First-principles data

Compound	Case	Theory	Remark	Result
gas-phase reaction IrCp(C2H4)2 + NH3 → Ir(NH2)(C2H4)2 + CpH	-	transition-state theory on CCSD(T)//PBE0-D3(BJ)	not checked against measurements; the saddle lies below the separated products; the barrier from the reactants' complex may be much higher	log10(k′/s⁻¹), with k′ the pseudo-first-order rate constant at 100 Pa co-reactant and 200 °C -15.9; log10(k′/s⁻¹), with k′ the pseudo-first-order rate constant at 100 Pa co-reactant and 300 °C -12.8; log10(k′/s⁻¹), with k′ the pseudo-first-order rate constant at 100 Pa co-reactant and 400 °C -10.7
amorphous SiO2 surface with 4.1 OH groups per nm²	band of the Si-O stretch of OH bonded to Si (mixed with the motion of the slab's own bonds; the lower in wavenumber of 2 such; one mode per cell) at the reacting site before the step O-H* + SiMe3Cl → O-SiMe2Cl* + CH4, in-plane cell area of 1.5 nm²	r2SCAN+rVV10	such values missed their lab check in r2SCAN+rVV10; one small patch, and a learned potential made the glass; less sure, as it couples to atoms that were held	wave number (harmonic) 924 1/cm; harmonic wavenumber after deuteration (H → D) 907 1/cm
gaseous SOI2	name: diiodooxosulfur	binary-encounter-Bethe (BEB) theory on Hartree-Fock orbitals with an ωB97M-V threshold	not checked against measurements	electron-impact total ionization cross section (TICS) at 70 eV 14.1 Å²; electron-impact total ionization cross section (TICS) at 100 eV 13.2 Å²; electron-impact total ionization cross section (TICS) at 200 eV 9.99 Å²; electron-impact total ionization cross section (TICS) at 500 eV 5.65 Å²; electron-impact total ionization cross section (TICS) at 1000 eV 3.37 Å²
α-Al2O3(0001) (hydroxylated, 15.3 μ-OH/nm²)	ordered monolayer of the aminosilane C12H29NSi (O-H* + R-SiMe2(NMe2) → O-SiMe2R* + HNMe2, R = octyl), 2-molecule cell, 2.56 molecules/nm²	rev-vdW-DF2	-	N_gauche in the tails 0 per cell; average number of bonds to the surface 1 per molecule; mean bond length between adsorbate Si and surface O 1.67 Å
a single Ir adatom on one layer of pseudomorphic Rh on Ir(111)	-	r2SCAN+rVV10	this method missed its lab check on metal adatoms; the program warned about an electronic state; the added element's arrangement is assumed	Eb of the adatom relative to the free atom (negative = bound) -5.173 eV
a-InGaZnO (In:Ga:Zn = 5:1:3)	O atom (bonded to 3 In and 1 Zn; 3.19 Å from the defect) at an O vacancy (charge 0; the missing O was bonded to 3 In and 1 Ga; nearest metals In at 2.0 Å, In at 2.1 Å, In at 2.3 Å, Ga at 2.6 Å and In at 3.5 Å)	r2SCAN	not checked against measurements; a learned potential made the glass; it may ionize in a larger cell; with the core hole its sign may differ	initial-state chemical shift of the O 1s binding energy from its mean in the defect-free film -0.21 eV; defect-induced initial-state shift in the O 1s binding energy of the same atom -0.13 eV
bare wz-ZnO(10-10) slab	etch step CH3Cl(g) → CH3 (on 1 O) + Cl (on 2 Zn) (CH3Cl breaking its C-Cl bond), simulation cell of 1.34 nm²	transition-state theory on r2SCAN+rVV10	not checked against measurements	base-10 logarithm of the reaction rate in s⁻¹ per unoccupied site, starting from the gaseous reactant at 1 Torr and 250 °C -2.4; base-10 logarithm of the reaction rate in s⁻¹ per unoccupied site, starting from the gaseous reactant at 1 Torr and 600 °C -0.3; log10 of the elementary-step rate constant in s⁻¹ from the adsorbed state at T = 25 °C -7.8; log10 of the elementary-step rate constant in s⁻¹ from the adsorbed state at T = 250 °C 0.7; log10 of the elementary-step rate constant in s⁻¹ from the adsorbed state at T = 600 °C 5.3
clean (110) facet of Mo	tetrakis(dimethylamido)molybdenum adsorbed on a full inhibitor layer of butanethiol (bound by BuSH → C4H9S* + ½ H2; 5.9 per nm²), less one molecule per cell,, A = 1.54 nm² per cell	r2SCAN+rVV10	its electronic state is in doubt	nearest-neighbour distance from the molecule's N to inhibitor H 2.57 Å; z(Mo, precursor) − z(top heavy atom, undisturbed layer) 4.0 Å; sum of the Bader net atomic charges over the adsorbed molecule 0.05 e